Zn3AlRhO6 (R3m) was studied in r2SCAN, where its bulk modulus equals 188 GPa.
Within derived from displacements and Berry phases for the dielectric response (r2SCAN+U), Ni2Co(PO4)2 (P21) is found to have a mean frequency of the polar vibrations of 306 cm⁻¹.
Within HSE06, Ge2Te3 (C2/c) is found to have a theoretical band gap of 1.50 eV.
Within rev-vdW-DF2, HfS3 (P21/m) is found to have a net moment of 0.00 μB/atom.
Within r2SCAN, FeZn (P4/mmm) is found to have a shear modulus of 56 GPa and a Young's modulus of 147 GPa.
PbCl2-type BaBrCl (Pnma) was studied in PBEsol, with the gap widened to HSE06's, where its electronic permittivity with the gap widened to HSE06's equals 3.3 and its static permittivity with the gap widened to HSE06's equals 9.9.
KAg3Al2 (Cmcm) was studied in r2SCAN, where its bulk modulus equals 49 GPa.
Ag2CrO2 (P-3m1) was studied in HSE06, where its theoretical band gap equals 0.00 eV.
Within r2SCAN, In3AlO6 (R3) is found to have a net moment of 0.00 μB/atom.
Ga8O5(BO4)(BO3)3 (Cm) was studied in HSE06 with spin-orbit coupling where it matters, at 300 K, where its density-of-states mass of the holes in HSE06 equals 16.28 mₑ.
Within a fit to the RPA's screening (on r2SCAN's bands), Pb2B2O5 (P1) is found to have an inverse range of the screening of 1.32 Å⁻¹.
Within vdW-DF-cx, Li4Ca3 (P-6m2) is found to have an energy of formation of 0.07 eV/atom.
titanium monophosphide (Fm-3m) was studied in r2SCAN, where its net moment equals 0.00 μB/atom.
The (113) face of Pt5GaP (P4/mmm) was studied in r2SCAN, where its surface energy equals 1.47 J/m2.
Within PBEsol, chalcopyrite magnesium silicon arsenide (temperature: 300) is found to have a lattice thermal conductivity in its best direction at 300 K by the Boltzmann equation in PBEsol of 11.76 W/(m K), a mean lattice thermal conductivity with one isotope of each element at 300 K by the Boltzmann equation in PBEsol of 11.57 W/(m K), a share of the heat-carrying phonons' scattering that is by four-phonon collisions at 300 K by the Boltzmann equation in PBEsol of 12.5 %, a free path beyond which half of the heat is carried at 300 K by the Boltzmann equation in PBEsol of 132.9 nm, a lattice thermal conductivity along a at 300 K by the Boltzmann equation in PBEsol of 11.76 W/(m K) and a lattice thermal conductivity along b at 300 K by the Boltzmann equation in PBEsol of 11.76 W/(m K).
Within Eliashberg theory (on r2SCAN's linear response, with PBEsol's spin-orbit correction), Zr2TaC2 (C2/c) is found to have a product of λ and the phonons' mean square energy in r2SCAN, with any correction for spin-orbit coupling of 656 meV² and a logarithmic mean energy of the phonons that couple in r2SCAN, with any correction for spin-orbit coupling of 30.0 meV.